DFT results

VHfO<sub>4</sub> [R-3m, rhombohedral] was studied in DFT-PBEsol, where its density of electronic states g(E) within roughly 0.2 eV on either side of the Fermi level equals 0.488 states/eV per atom, its spin polarization ratio near the Fermi energy equals 100 % and its largest on-site spin moment equals 0.903 μ_B. Within optB88-vdW, Pb<sub>3</sub>Mg [Pm-3m, cubic] (remark: doubtful) is found to have a density of electronic states g(E) within roughly 0.2 eV on either side of the Fermi level of 0.449 states/eV per atom and an average Fermi velocity of 6.654 10⁵ m/s. NiPdCo<sub>2</sub>Fe<sub>2</sub> [P4/mmm, tetragonal] was studied in DFT-PBEsol, where its density of electronic states g(E) within roughly 0.2 eV on either side of the Fermi level equals 0.920 states/eV per atom, its spin polarization ratio near the Fermi energy equals -67.60 % and its largest on-site spin moment equals 2.758 μ_B. Within LDA (VWN), CsTiICl2 [P4/mmm] (-2.25% uniaxial strain along [100], other dimensions held) is found to have a density of electronic states g(E) within roughly 0.2 eV on either side of the Fermi level of 0.807 states/eV per atom, a spin polarization ratio near the Fermi energy of 97.67 % and a largest on-site spin moment of 1.514 μ_B.